First-principles data

Ni2IrPd (R-3m, no. 166) was studied in r²SCAN, where its plasma frequency equals 5.51 eV, its rms Fermi velocity equals 4.30 ×10⁵ m/s, its resistivity times mean free path equals 7.97 ×10⁻¹⁶ Ω m², its lowest plasma frequency equals 4.24 eV, its highest plasma frequency equals 6.04 eV and its resistivity times mean free path along best axis equals 6.67 ×10⁻¹⁶ Ω m².
Ca2Ge2Sb (P4/mbm, no. 127) was studied in r2SCAN+rVV10, where its plasma frequency equals 3.88 eV, its rms Fermi velocity equals 8.19 ×10⁵ m/s, its resistivity times mean free path equals 28.2 ×10⁻¹⁶ Ω m², its lowest plasma frequency equals 3.72 eV, its highest plasma frequency equals 4.18 eV and its resistivity times mean free path along best axis equals 20.6 ×10⁻¹⁶ Ω m².
MnRh12Pt3 (P4/mmm, no. 123) was studied in r²SCAN, where its plasma frequency equals 5.68 eV, its rms Fermi velocity equals 3.63 ×10⁵ m/s, its resistivity times mean free path equals 6.17 ×10⁻¹⁶ Ω m², its lowest plasma frequency equals 4.70 eV, its highest plasma frequency equals 6.11 eV and its resistivity times mean free path along best axis equals 5.40 ×10⁻¹⁶ Ω m².
Nb14MoPd (P4/mmm) was studied in r²SCAN, where its plasma frequency equals 6.16 eV, its rms Fermi velocity equals 5.38 ×10⁵ m/s, its resistivity times mean free path equals 7.52 ×10⁻¹⁶ Ω m², its lowest plasma frequency equals 6.07 eV, its highest plasma frequency equals 6.20 eV and its resistivity times mean free path along best axis equals 7.38 ×10⁻¹⁶ Ω m².